First-principles data

When the gas-phase DEA pathway from GaF(NH2) to the fragment anion NH2⁻ and its neutral counterpart GaF is calculated with PBE0-D3(BJ)//ωB97X-D3(BJ) (remark: not checked against measurements), the thermochemical threshold energy at 0 K is 0.68 eV.
We ran r2SCAN-D4//ωB97X-D3(BJ) on the gas-phase dissociative ionization e⁻ + SnEt2Cl → SnEtCl⁺ + C2H5 + 2 e⁻ (remark: not checked against measurements) and found that its thermochemical threshold energy at 0 K is 9.08 eV.
We ran PBE0-D3(BJ)//ωB97X-D3(BJ) on the gas-phase dissociative ionization e⁻ + LaCl2(NMe2) → LaCl(NMe2)⁺ + Cl + 2 e⁻ (remark: not checked against measurements) and found that its thermochemical threshold energy at 0 K is 10.45 eV.
We ran PBE0-D3(BJ)//ωB97X-D3(BJ) on the gas-phase ion-pair formation e⁻ + SiCl3(acac) → SiCl2(acac)⁺ + Cl⁻ + e⁻ (acac: acetylacetonato) (remark: not checked against measurements) and found that its thermochemical threshold energy at 0 K is 5.39 eV.